First-principles data

clean AlAs(110) slab, reaction As(CH3)3(g) → As(CH3)2* + CH3* (dissociative adsorption; As(CH3)2 goes to the As atom and CH3 to the Al atom) at two bonded surface atoms (bare Al and bare As), cell area 1.36 nm² by HSE06-D3(BJ)//r2SCAN+rVV10 (remark: its k-points omit Γ, so the gap may be too wide) → calculated initial band gap Eg of the thin slab with its surface states 2.20 eV, position of the slab's highest filled level on the vacuum scale prior to the reaction step -6.00 eV, vacuum-referenced LUMO level of the slab prior to the reaction -3.81 eV, calculated energy gap of the thin slab including surface states at the reaction's saddle point 1.03 eV, calculated energy gap of the thin slab including surface states with the products bound to the surface 2.23 eV
clean AlN(11-20) slab, neutral Sn atom on Al's site, cell area 1.07 nm² by HSE06-D3(BJ)//r2SCAN+rVV10 (remark: its k-points omit Γ, so the gap may be too wide; the reference has a trapped carrier, so it depends on that one's depth) → calculated gap of the thin slab with its surface states (with Sn in the third atomic layer) 1.24 eV, highest occupied level of the slab (with Sn in the third atomic layer, relative to vacuum) -3.54 eV, lowest unoccupied level of the slab (with Sn in the third atomic layer, relative to vacuum) -2.30 eV, calculated gap of the thin slab with its surface states (with Sn in the fourth atomic layer) 0.99 eV, highest occupied level of the slab (with Sn in the fourth atomic layer, relative to vacuum) -3.35 eV, lowest unoccupied level of the slab (with Sn in the fourth atomic layer, relative to vacuum) -2.35 eV
AlN(10-10) surface with one OH on every surface Al atom and one H on every surface N atom, etch step *Al + *NH + HF(g) + HF(g) → *Al-F + *NH-H + HF(g) (HF splitting its H-F bond over Al and NH, with a second HF as the proton's relay), cell area 0.93 nm² by HSE06-D3(BJ)//r2SCAN+rVV10 (remark: the surface is metastable, as it has a lower form) → calculated energy gap Eg of the thin slab with its surface states prior to the reaction 5.85 eV, vacuum-referenced highest occupied eigenvalue of the slab prior to the step -7.55 eV, E_LUMO − E_vac of the slab before reaction -1.69 eV
Ge(100)-(2×1), with one H on each dimer atom, etch step (*Ge)2(*GeH)GeBr + HCl(g) → (*Ge)2GeBrCl + *GeH2 (HCl breaking the Ge-Ge dimer bond), 1.28 nm² cell by HSE06-D3(BJ)//r2SCAN+rVV10 (remark: its k-points omit Γ, so the gap may be too wide) → calculated energy gap Eg of the thin slab with its surface states prior to the reaction 1.75 eV, vacuum-referenced highest occupied eigenvalue of the slab prior to the step -5.41 eV, E_LUMO − E_vac of the slab before reaction -3.66 eV, calculated E_gap (thin slab, incl. surface states, TS) 1.52 eV, calculated E_gap (thin slab, incl. surface states, products adsorbed) 1.81 eV
hydroxylated monoclinic ZrO2(001), with 7.5 bridging OH per nm², reaction O-H* + O-Zr(C5H5)(NMe2)2* → (O)2Zr(C5H5)(NMe2)* + HNMe2 (later ligand exchange; following O-H* + ZrCp(NMe2)3 → O-Zr(C5H5)(NMe2)2* + HNMe2; the grafted Zr is bonded to two O and one OH of the surface), 1.07 nm² cell by HSE06-D3(BJ)//r2SCAN+rVV10 → calculated initial band gap Eg of the thin slab with its surface states 4.01 eV, position of the slab's highest filled level on the vacuum scale prior to the reaction step -5.85 eV, vacuum-referenced LUMO level of the slab prior to the reaction -1.84 eV, calculated E_gap (thin slab, incl. surface states, after reaction, any gas product removed) 4.14 eV, energy of the slab's highest occupied state with respect to vacuum after reaction and desorption of any gaseous byproduct -5.95 eV, slab LUMO energy relative to vacuum after the reaction step (any gaseous product removed) -1.81 eV
Si(110) surface with each topmost Si atom bonded to one H atom, etch step (*Si)(*SiH)2Si• + F2(g) → (*Si)(*SiH)2SiF + F(g) (the dangling bond taking F from F2), cell area 1.25 nm² by HSE06-D3(BJ)//r2SCAN+rVV10 (remark: its k-points omit Γ, so the gap may be too wide) → calculated energy gap Eg of the thin slab with its surface states prior to the reaction 1.57 eV, vacuum-referenced highest occupied eigenvalue of the slab prior to the step -5.28 eV, E_LUMO − E_vac of the slab before reaction -3.71 eV
α-cristobalite SiO₂(101) with 4.9 × 10¹⁴ NH₂ cm⁻², etch step (*O)3Si(NH2) + HF(g) + H2O(g) → (*O)3SiF + H2O(g) + NH3(g) (HF replacing NH2, with H2O as the proton's relay), cell area 1.63 nm² by HSE06-D3(BJ)//r2SCAN+rVV10 (remark: the surface is metastable, as it has a lower form) → calculated energy gap Eg of the thin slab with its surface states prior to the reaction 6.05 eV, vacuum-referenced highest occupied eigenvalue of the slab prior to the step -6.70 eV, E_LUMO − E_vac of the slab before reaction -0.64 eV, calculated thin-slab E_gap incl. surface states after reaction and desorption of any volatile product 5.86 eV, slab HOMO energy vs. vacuum after reaction, with any gas-phase product removed -6.61 eV, lowest unoccupied energy level of the slab relative to vacuum after the reaction step and removal of any gaseous product -0.75 eV
(2×1)-reconstructed Si(001) slab with the remaining surface sites capped by Cl atoms, reaction I* + H* → HI(g) (recombinative desorption) at the two atoms of one dimer (Ge-I and Ge-H), cell area 2.36 nm² by HSE06-D3(BJ)//r2SCAN+rVV10 (remark: its k-points omit Γ, so the gap may be too wide) → calculated initial band gap Eg of the thin slab with its surface states 2.29 eV, position of the slab's highest filled level on the vacuum scale prior to the reaction step -6.64 eV, vacuum-referenced LUMO level of the slab prior to the reaction -4.35 eV, calculated energy gap of the thin slab including surface states at the reaction's saddle point 2.04 eV, calculated E_gap (thin slab, incl. surface states, after reaction, any gas product removed) 1.65 eV, energy of the slab's highest occupied state with respect to vacuum after reaction and desorption of any gaseous byproduct -6.44 eV